DFT results

compound; space group; functional; PBEsol Reuss bulk modulus K_R at room temperature [GPa]
CaLaAlO4; I4mm; PBEsol, Reuss's bound at 300 K; 158
tetragonal NbBe2B2; I4/mmm; PBEsol, Reuss's bound at 300 K; 212
hexagonal Hf5GaSn3; P63/mcm; PBEsol, Reuss's bound at 300 K; 121.8
AgZn5; Cmmm; PBEsol, Reuss's bound at 300 K; 84
ErTaO4; P2/c; PBEsol, Reuss's bound at 300 K; 147
hexagonal La7Lu; P63/mmc; PBEsol, Reuss's bound at 300 K; 28.9
hexagonal ZrP; P63/mmc; PBEsol, Reuss's bound at 300 K; 142
cubic Li3In; Fm-3m; PBEsol, Reuss's bound at 300 K; 23
tetragonal LaTcPO; P4/nmm; PBEsol, Reuss's bound at 300 K; 100
orthorhombic AgZnAl; Pnma; PBEsol, Reuss's bound at 300 K; 88.6
cubic Ca4Ir7As6; Im-3m; PBEsol, Reuss's bound at 300 K; 142.7
orthorhombic NaPdSn; Pnma; PBEsol, Reuss's bound at 300 K; 56.2